Simulation summary

With DFT-r2SCAN, we obtain for monoclinic Sr2CaTeO6 (No. 14) a ΔE_f of -2.62 eV per atom.